an independent-particle absorption spectrum (r2SCAN, shifted to HSE06's gap) gives Rb3CuO2 [#14] (gap: HSE06, wavelength: 589, thickness: 500) a calculated absorption onset offset E_onset − E_g of 0.57 eV, a refractive index n (λ = 589 nm) of 1.82 and a birefringence Δn at 589 nm of 0.024.
an independent-particle absorption spectrum (r2SCAN, shifted to G0W0's gap) gives MnGa2Se4 [#82] (gap: G0W0, wavelength: 589, thickness: 500) a calculated absorption onset offset E_onset − E_g of 0.07 eV, a refractive index n (λ = 589 nm) of 2.60 and a birefringence Δn at 589 nm of 0.009.
an independent-particle absorption spectrum (r2SCAN, shifted to HSE06's gap) predicts that Ag2HgSiTe4 [#121] (gap: HSE06, wavelength: 589, thickness: 500) has a calculated absorption onset offset E_onset − E_g of 0.06 eV, a refractive index n (λ = 589 nm) of 3.45 and a birefringence Δn at 589 nm of 0.447.
an independent-particle absorption spectrum (r2SCAN, shifted to HSE06's gap) gives YAlSe3 [#14] (gap: HSE06, wavelength: 589, thickness: 500) a calculated absorption onset offset E_onset − E_g of 0.27 eV, a refractive index n (λ = 589 nm) of 2.55 and a birefringence Δn at 589 nm of 0.012.
an independent-particle absorption spectrum (r2SCAN, shifted to HSE06's gap) gives Sr3Ga2N4 [#52] (gap: HSE06, wavelength: 589, thickness: 500) a calculated absorption onset offset E_onset − E_g of 0.12 eV, a refractive index n (λ = 589 nm) of 2.41 and a birefringence Δn at 589 nm of 0.081.
an independent-particle absorption spectrum (r2SCAN, shifted to HSE06's gap) predicts that CdBeS2 [#33] (gap: HSE06, wavelength: 589, thickness: 500) has a calculated absorption onset offset E_onset − E_g of 0.07 eV, a refractive index n (λ = 589 nm) of 2.38 and a birefringence Δn at 589 nm of 0.060.
an independent-particle absorption spectrum (r2SCAN, shifted to HSE06's gap) predicts that BaAg2SnS4 [#23] (gap: HSE06, wavelength: 589, thickness: 500) has a calculated absorption onset offset E_onset − E_g of 1.40 eV, a refractive index n (λ = 589 nm) of 2.59 and a birefringence Δn at 589 nm of 0.172.
an independent-particle absorption spectrum (r2SCAN, shifted to HSE06's gap) predicts that Mg3NF3 [#221] (gap: HSE06, wavelength: 589, thickness: 500) has a calculated absorption onset offset E_onset − E_g of 0.01 eV, a refractive index n (λ = 589 nm) of 1.61 and a birefringence Δn at 589 nm of 0.000.